SrMnInBr5 (space group C2/c) by r²SCAN+U+rVV10 => cell volume per atom 35.8 A^3/atom
Mg5Pt10Si16 (space group F-43m) by r2SCAN => real part of the relative permittivity at 633 nm 12, absorptive part ε2 of the complex permittivity for 633 nm light 18
K2SbCl5 (space group P21/c) by r²SCAN+rVV10 => avg. Bader vol. (K) 20.8 Å^3, avg. Bader vol. (Sb) 20.7 Å^3, avg. Bader vol. (Cl) 32.0 Å^3
Zr3Ti2In3 (space group P63/mcm) by r2SCAN => compression modulus 105 GPa